Simulation summary

The etch step (*O)2Si(OH)2 + H2O(g) → (*O)Si(OH)3 + *OH (H2O breaking the Si-O back bond; once the site has reacted with 1 H2O) on amorphous SiO2 with 1.4 free OH per nm² (at the Si that starts bonded to O at 1.61, O at 1.63, O at 1.63 and O at 1.64 Å, whose 1.61 Å bond breaks, 1.45 nm² cell) was studied in rev-vdW-DF2//r2SCAN+rVV10 (remark: not checked against measurements; one patch of a glass that a learned potential made; one site of one small amorphous model; the surface is metastable, as it has a lower form), where its adsorption energy before reaction (negative if bound) equals -0.69 eV, its reaction energy (from the separated reactants to the product) equals -0.39 eV and its reaction energy (from the separated reactants to the product, at the best site found) equals -0.72 eV.
Within RPBE//r2SCAN+rVV10, the reaction PCl3(g) → PCl2* + Cl* (dissociative adsorption; PCl2 goes to the Ge adatom and Cl to the Ge rest atom) at an adatom and the nearest rest atom (bare Ge and bare Ge) on unpassivated Ge(111)-2×2 surface with germanium adatoms (1.66 nm² simulation cell) (remark: not checked against measurements) is found to have an adsorption energy before reaction (negative if bound) of 0.27 eV and a reaction energy (from the separated reactants to the product) of -0.84 eV.
The etch step (*Si)2(*SiH)Si• + NF3(g) → (*Si)2(*SiH)SiF + NF2(g) (the dangling bond taking F from NF3) on Si(100)-(2×1), with one H on each dimer atom (1.18 nm² cell) was studied in HSE06-D3(BJ)//r2SCAN+rVV10 with a CCSD(T) cluster correction (remark: not checked against measurements), where its adsorption energy before reaction (negative if bound) equals -0.11 eV, its reaction energy (from the separated reactants to the separated products) equals -3.35 eV, its reaction energy (from the separated reactants to the adsorbed products, before desorption) equals -3.47 eV and its desorption energy of the gaseous product equals 0.12 eV.